First-principles data

Q: What does r²SCAN give for SrAg4Ga intermetallic (Cmmm, #65) (remark: metallic, and in good metals electrons carry most of the heat)?
A: The ratio of bulk to shear moduli (K/G) is 2.60, the speed of sound (longitudinal) is 3.70 km s⁻¹, the shear wave velocity is 1.87 km s⁻¹, the vm is 2.09 km s⁻¹, the TD is 226 K and the amorphous limit of the lattice thermal conductivity is 0.54 W m⁻¹ K⁻¹.

Task: estimate the r2SCAN shifted to the HSE06 gap result for TaCoRuSn intermetallic (F-43m, #216).
Answer: refractive index in the long-wavelength limit 4.47, clamped-ion dielectric permittivity ε(∞) 20.0, refractive index at 589 nm 5.82, E_onset (direct absorption, α = 1/μm) 1.80 eV, computed absorption onset energy minus bandgap 0.93 eV and E_onset (direct absorption, α = 10/μm) 1.91 eV

Task: estimate the r²SCAN result for Rh5Ge3 (Pbam).
Answer: ⟨q_Bader⟩(Rh) -0.32 e and ⟨q_Bader⟩(Ge) 0.53 e

Q: What does r²SCAN give for Ti2Pd3Cu intermetallic (P4mm, #99)?
A: The imaginary dielectric function ε2 (interband only) at 3 eV is 23 and the imaginary dielectric function ε2 (interband only) at 5 eV is 8.8.

Q: What does r²SCAN give for ordered CaMg0.5Zn1.5 (P63/mmc, #194)?
A: The product of resistivity and electron mean free path along the least favourable axis is 14.9 ×10⁻¹⁶ Ω m².

Task: estimate the r2SCAN+rVV10 result for cesium strontium uranium selenide (Cs3Sr2USe6) (C2/m, #12).
Answer: ΔE_hull 0.0 meV per atom, E_coh per atom 4.19 eV atom⁻¹, density ρ 5.12 g/cc and formation energy per atom including spin-orbit coupling -1.833 eV atom⁻¹

Task: estimate the r²SCAN result for Sc4Ni2RuGa (R-3m).
Answer: mean ε2 over 800–2500 nm (interband only, no Drude term) 34

Q: What does r2SCAN+rVV10 give for K2SeBr4 (I4/mmm, #139)?
A: The shortest Se–Br bond length is 2.61 Å and the shortest K–Br bond length is 3.37 Å.

Task: estimate the r²SCAN result for VFeRu3 intermetallic (P-1, #2).
Answer: EFG Vzz (V) 1.91 ×10²¹ V/m², V quadrupolar asymmetry parameter ηQ 0.23, modulus of the vanadium nuclear quadrupole coupling e²Qq/h 2.40 MHz, highest-frequency V NQR line 0.512 MHz, EFG Vzz (Fe) -1.67 ×10²¹ V/m² and Fe quadrupolar asymmetry parameter ηQ 0.85

Q: What does HSE give for thallium actinium neptunium sulfide (Tl2Ac2NpS6) (C2/m, #12)?
A: The computed band-gap energy is 2.29 eV.

Q: What does r²SCAN give for strontium rhodium palladium antimonide (Sr2RhPd4Sb3) (P-4m2, #115)?
A: The density of states at the Fermi energy including spin-orbit interaction is 0.72 per eV per atom.

Q: What does r²SCAN give for Sr2Zn intermetallic (C2/m, #12)?
A: The computed band-gap energy is 0.00 eV.

Q: What does r²SCAN give for NbW2 (I4/mmm)?
A: The V/N is 16.5 Å^3/atom.

Q: What does HSE give for cerium chromium sulfide (CeCr4S8) (R-3m, #166) (remark: HSE06 closes the semilocal gap, though in our runs on magnetic salts it nearly always widened so narrow a gap, so its electrons may have settled in another state)?
A: The computed band-gap energy is 0.00 eV.

Task: estimate the r2SCAN+U shifted to the HSE06 gap result for V2O3 (P1).
Answer: E_onset (direct absorption, α = 1/μm) 3.00 eV, computed absorption onset energy minus bandgap 0.08 eV, E_onset (direct absorption, α = 10/μm) 3.63 eV, direct optical absorption coefficient α at λ = 589 nm 0.00 per μm and ideal solar cell efficiency η (thickness L = 0.5 μm, direct absorption) 4.6 %

Q: What does HSE give for zinc nickel oxide (ZnNiO2) (R-3m, #166)?
A: The maximum absolute site-projected moment within Ni spheres is 1.70 Bohr magnetons and the maximum absolute site-projected moment within O spheres is 0.11 Bohr magnetons.

Task: estimate the r2SCAN+rVV10 result for Sr6BiSb2As (P21/c, #14).
Answer: incompressibility 29 GPa

Task: estimate the r2SCAN+rVV10 result for mercury tin selenide (HgSnSe) (Cmcm, #63).
Answer: intraband plasma frequency 1.18 eV, rms electron group velocity at EF 5.09 ×10⁵ m/s, bulk resistivity × electron mean free path 193 ×10⁻¹⁶ Ω m², smallest intraband plasma frequency 0.83 eV, maximum plasma frequency 1.40 eV and figure of merit ρλ along the optimal transport axis 146 ×10⁻¹⁶ Ω m²

Q: What does r²SCAN give for SrIrF6·2H2O (P21/c)?
A: The shortest O–H bond length is 0.97 Å, the shortest H–F bond length is 1.73 Å, the shortest Ir–F bond length is 1.91 Å and the shortest Sr–F bond length is 2.44 Å.

Q: What does r²SCAN give for Cr2AsSe (P-6m2, #187)?
A: The intraband plasma frequency is 2.59 eV, the rms electron group velocity at EF is 4.73 ×10⁵ m/s, the bulk resistivity × electron mean free path is 36.2 ×10⁻¹⁶ Ω m², the smallest intraband plasma frequency is 2.36 eV, the maximum plasma frequency is 3.00 eV and the figure of merit ρλ along the optimal transport axis is 28.7 ×10⁻¹⁶ Ω m².

Q: What does r2SCAN+U+rVV10 give for CuN4H12I4 (C2/m, #12)?
A: The Cu 3d orbital occupancy per atom is 9.3, the mean energy of the filled copper 3d states measured from the valence band edge is -3.71 eV, the N 2p orbital occupancy per atom is 4.3, the mean energy of the filled nitrogen 2p states measured from the valence band edge is -6.15 eV, the H 1s orbital occupancy per atom is 0.5 and the mean energy of the filled hydrogen 1s states measured from the valence band edge is -7.28 eV.

Q: What does r²SCAN give for Sc5Pd2In4 intermetallic (Pbam, #55)?
A: The V/N is 20.8 Å^3/atom.

Q: What does r2SCAN+rVV10 give for C12H11Br2HgN3O2 (P-1, #2)?
A: The me* at 7° from b is 3.5 m_e, the electron m* at 13° relative to [10−1] is 5.5 m_e and the electron m* at 23° relative to [111] is 14 m_e.

Q: What does r²SCAN give for Pt12AuIn3 intermetallic (P4/mmm, #123)?
A: The intraband plasma frequency is 4.12 eV, the rms electron group velocity at EF is 3.17 ×10⁵ m/s, the bulk resistivity × electron mean free path is 10.3 ×10⁻¹⁶ Ω m², the smallest intraband plasma frequency is 3.40 eV, the maximum plasma frequency is 4.43 eV and the figure of merit ρλ along the optimal transport axis is 9.01 ×10⁻¹⁶ Ω m².